single Rh interstitial in H-free a-SiOC containing 9% C, charge +2, Fermi level at mid-gap, mean over cells' lowest sites by HSE06 on r²SCAN geometries (remark: not checked against measurements; the glass is a bond-switching model) → solution energy relative to a free rhodium atom 0.56 eV
amorphous Ru70Ta30 with one added Pt atom, relaxed from the largest voids, mean over sites by PBEsol on r²SCAN geometries (remark: not checked against measurements; a learned potential made the glass) → dissolution energy relative to bulk Pt -0.55 eV, transition-state solution energy for the easiest hop, relative to bulk platinum 1.43 eV